GGA-PBE predicts that the (10-10) surface of alpha-NiS in P63/mmc (6.0 Å film) has a mean distance to the nearest neighbour of 2.311 Å, a distance between the film's outermost nuclei of 4.751 Å and a shortest distance between two atoms of 2.294 Å.
GGA-PBEsol gives the anatase TiO2(110) surface (6.7 Å thin film) a mean distance to the nearest neighbour of 1.840 Å, a distance between the film's outermost nuclei of 5.569 Å and a shortest distance between two atoms of 1.780 Å.
PBE+D3(BJ) predicts that an atomically thin sheet of NbSeTe in P63mc (3-layer) has a mean distance to the nearest neighbour of 2.657 Å, a height between the outermost atoms of 16.68 Å and a mean spacing of the layers of 6.576 Å.
GGA-PBEsol gives an atomically thin sheet of W4TeSe7 a mean distance to the nearest neighbour of 2.541 Å, a height between the outermost atoms of 3.573 Å, a lattice constant a of 6.595 Å, a mean distance from Te to its 3 nearest neighbours of 2.704 Å and a mean distance from Se to its 3 nearest neighbours of 2.527 Å.
GGA-PBEsol gives the Na2CdSnS4(001) surface in I-42m (9.9 Å thin film) a mean distance to the nearest neighbour of 2.567 Å, a distance between the film's outermost nuclei of 9.354 Å and a shortest distance between two atoms of 2.392 Å.
GGA-PBEsol predicts that the (010) surface of Bi4S3Te3 in Cm (8.4 Å film) has a mean distance to the nearest neighbour of 2.702 Å, a distance between the film's outermost nuclei of 9.364 Å and a shortest distance between two atoms of 2.525 Å.
DFT-LDA gives the MoIrCuAl6(100) surface in I4mm (4.0 Å thin film) a mean distance to the nearest neighbour of 2.428 Å, a distance between the film's outermost nuclei of 3.276 Å and a shortest distance between two atoms of 2.371 Å.
PBE+D3(BJ) gives an atomically thin sheet of AlVSe2S2 in Pm (2-layer) a mean distance to the nearest neighbour of 2.380 Å, a height between the outermost atoms of 8.753 Å and a mean spacing of the layers of 5.831 Å.
r²SCAN predicts that the CaAg(001) surface in Cmcm (9.1 Å thin film) has a mean distance to the nearest neighbour of 2.960 Å, a distance between the film's outermost nuclei of 6.821 Å and a shortest distance between two atoms of 2.804 Å.
GGA-PBEsol predicts that the α-GeTe(11-20) surface in R3m (16.6 Å thin film) has a mean distance to the nearest neighbour of 2.791 Å, a distance between the film's outermost nuclei of 14.77 Å and a shortest distance between two atoms of 2.772 Å.
GGA-PBEsol gives the (110) surface of Si2N2O in Cmc21 (18.8 Å film) a mean distance to the nearest neighbour of 1.663 Å, a distance between the film's outermost nuclei of 17.23 Å and a shortest distance between two atoms of 1.608 Å.
PBE+D3(BJ) predicts that an atomically thin sheet of TiSSe in P3m1 (1-layer slab) has a mean distance to the nearest neighbour of 2.454 Å, a height between the outermost atoms of 2.994 Å and a lattice constant a of 3.425 Å.
GGA-PBE gives the KCO2(010) surface in Pbam (11.1 Å thin film) a mean distance to the nearest neighbour of 1.642 Å, a distance between the film's outermost nuclei of 9.535 Å and a shortest distance between two atoms of 1.231 Å.
GGA-PBE gives the GaAl4P5(11-20) surface in R3m (7.8 Å thin film) a mean distance to the nearest neighbour of 2.348 Å, a distance between the film's outermost nuclei of 6.267 Å and a shortest distance between two atoms of 2.335 Å.
GGA-PBE gives the rutile WO2(001) surface in P42/mnm (6.8 Å thin film) a mean distance to the nearest neighbour of 1.938 Å, a distance between the film's outermost nuclei of 5.219 Å and a shortest distance between two atoms of 1.906 Å.
r²SCAN predicts that the zinc-blende ScN(110) surface in F-43m (6.8 Å thin film) has a mean distance to the nearest neighbour of 2.035 Å, a distance between the film's outermost nuclei of 5.003 Å and a shortest distance between two atoms of 2.014 Å.